DFT results

Crystal & Space group & System & Method & Cleavage energy [J/m^2] \\
\hline
Bi5SbS4Te5 & Cm & two-dimensional (2D) nanosheet, 2 monolayers & rVV10 & 0.40 \\
ordered Hf0.5Ti0.5SSe & C2/m & two-dimensional (2D) nanosheet, 1L & r2SCAN+D3(BJ) & 0.37 \\